* Mg2Ta2Ir3 (R-3m), Ru substituting for Ir (11-fold site), 1 in 12: DFT-PBEsol substitutional energy 0.71 eV
* Y2Ir2O7 (Fd-3m), N substituting for O (next to 2 Ir), 1 in 28: MACE-MPA-0 (machine-learned potential) substitutional energy 3.18 eV
* Rb2GeCl4Br2 (I4/mmm), Te substituting for Cl, 1 in 16: DFT (LDA) (remark: doubtful: it includes the strain energy of another functional's geometry) substitutional energy 3.06 eV
* Pt₈In₂P (No. 65), Ge atom occupying an In lattice site (Ge_In), substitution level 1/6: DFT-r2SCAN substitutional energy 0.95 eV
* HfPtSi (Pnma), Zr substituting for Hf, 1 in 8: r²SCAN+D3(BJ)+SOC (remark: doubtful: it includes the strain energy of another functional's geometry) substitutional energy -0.24 eV
* TaAs (No. 109), Zr atom occupying a Ta lattice site (Zr_Ta), substitution level 1/18: DFT-r2SCAN (remark: doubtful) substitutional energy -1.05 eV
* SC16 GaAs, Pt atom occupying a Ga lattice site (Pt_Ga), substitution level 1/32: r²SCAN+SOC (remark: doubtful: it includes the strain energy of another functional's geometry) substitutional energy 1.13 eV
* Sc₅Si₃ (No. 193), As atom occupying a Sc lattice site (As_Sc) (8-fold site), substitution level 1/20: r²SCAN+SOC substitutional energy 2.07 eV
* Zr2NiAl8 (P4/mmm), Co substituting for Ni, 1 in 4: DFT-r2SCAN substitutional energy 0.08 eV
* ordered Hf₀.₅Zr₀.₅TaTe₄ (No. 164), I atom occupying a Te lattice site (I_Te) (site 1 of 4), substitution level 1/24: PET-MAD-S 1.6 (machine-learned potential) (remark: doubtful: it includes the strain energy of another functional's geometry) substitutional energy -0.54 eV
* A15 Mo₃Ge, Zn atom occupying a Mo lattice site (Zn_Mo), substitution level 1/24: DFT-r2SCAN substitutional energy 1.57 eV
* 1T-TaS₂ (No. 164), Pt atom occupying a Ta lattice site (Pt_Ta), substitution level 1/9: optB88-vdW (remark: doubtful: it includes the strain energy of another functional's geometry) substitutional energy 3.04 eV